Within DFT-HSE06, Ac2S4Yb [I-42d, tetragonal] is found to have a calculated smallest direct band-gap energy E_g,dir of 2.04 eV.
Within DFT-HSE06, NaPSn [P6_3mc, hexagonal] is found to have a calculated smallest direct band-gap energy E_g,dir of 1.72 eV.